Computed values

monoclinic Hg5S2Te4Zn (Cm) by PET-OMat-S (machine-learned potential) → bulk modulus 39 GPa
orthorhombic Br5ClO6Os3 (Fmm2) by r²SCAN+D3(BJ) → density of states within about 0.4 eV of the Fermi energy 0.659 states/eV per atom
tin indium bismuth telluride SnInBiTe4, 2D sheet by GGA-PBEsol (remark: doubtful) → ionization potential 5.12 eV
rhombohedral magnesium mercury zinc telluride Mg2Hg2ZnTe5 (R3m) by r²SCAN → density 7.139 g/cm^3, mean nearest-neighbour (NN) spacing 2.962 Å, a 4.222 Å, unit cell dimension c 52.13 Å, average Hg-site bond length (6 nearest neighbors) 3.065 Å
Ga5P3As2 (C2), -1% biaxial strain in the (010) plane by rSCAN (remark: doubtful) → conduction-band effective mass 0.30 m0
trigonal Ni-Pd-In compound NiPd2In3 (P3m1) by GGA-PBEsol → density 9.541 g/cm^3, mean nearest-neighbour (NN) spacing 2.653 Å, a 3.159 Å, unit cell dimension c 12.41 Å, average Pd-site bond length (12 nearest neighbors) 2.930 Å
Zr5Cd2C3 (R-3m) by HSE → density of states within about 0.2 eV of the Fermi energy 0.329 states/eV per atom
HfPtSSe3 (Pm) by LAK (remark: doubtful) → conduction-band effective mass 0.36 m0